Calculated properties

revPBE predicts that IrNiPt2Si2 (space group No. 166) has a density of states within about 0.2 eV of the Fermi level of 0.604 states/eV per atom. HSE06 gives ordered Mg0.6Zn0.4O (space group No. 166) (uniaxial strain ∥ [0001]: +3%) a calculated band gap of 4.5 eV.